{"formula": "Al2 Au1", "sg": "Fm-3m, #225", "case": "C at a vacancy of Au near Au on Al's site", "xc": "r2SCAN", "distance from the C defect atom to the nearest Au site of the perfect lattice [Å]": 0.82}